Calculated properties

Calculations on the reaction SiH2Cl2(g) → SiH2Cl* + Cl* (dissociative adsorption; SiH2Cl goes to the In adatom and Cl to the In rest atom) at an adatom and the nearest rest atom (bare In and bare In) on InN (0001) surface, 2×2, In adatoms, otherwise adsorbate-free (1.30 nm² cell) with r2SCAN+rVV10 yield a Si-In distance at the transition state (a bond that the reaction forms) of 3.04 Å, a Cl-In distance at the transition state (a bond that the reaction forms) of 2.78 Å, a Si-Cl distance at the transition state (a bond that the reaction breaks) of 2.16 Å and a lower bound on the transition state's imaginary frequency of 139 cm-1.